{"compound": "Ti impurity at the Sigma 3 (111) symmetric tilt boundary about [1-10] in bcc W", "system": "0.70 nm² per solute atom", "method": "PBEsol", "remark": "the same calculation in r2SCAN missed its lab check", "segregation energy from a substitutional site in bulk W (negative if bound) (most stable site) [eV]": 0.21}